[harmonic transition-state theory on rev-vdW-DF2] reaction Zn(C2H5)2* → Zn(C2H5)* + C2H5* on Ru(0001) precovered with 3.1 Me-amd per nm², 1.59 nm² cell, Me-amd: N,N'-dimethylacetamidinate (remark: this method missed its lab check on clean surfaces' barriers; any barrier to entering the layer is left out; may be too fast, as any rise to the separated fragments isn't counted): base-10 logarithm of the reaction probability per incident gas molecule at 300 °C, if not blocked by the layer = -0.9
[harmonic transition-state theory on optB88-vdW//rev-vdW-DF2] dissociation of adsorbed HCHO into adsorbed CH2 and O on N(CH3)2-precovered Mo(110) (4.5 N(CH3)2 per nm²), in-plane cell area 1.12 nm² (remark: the same calculation in rev-vdW-DF2 missed its lab check on clean surfaces' barriers; the layer rearranges into a higher form than its reference, and a lower one may exist; any barrier to entering the layer is left out): base-10 logarithm of the reaction probability per incident gas molecule at 300 °C, if not blocked by the layer = 0.0
[harmonic transition-state theory on RPBE//rev-vdW-DF2] elementary step N2H4* → NH2NH* + H* on EtCp-covered Ir(211) (1.6 EtCp nm⁻²), in-plane cell area 1.82 nm² (remark: any barrier to entering the layer is left out): base-10 logarithm of the reaction probability per incident gas molecule at 300 °C, if not blocked by the layer = -2.8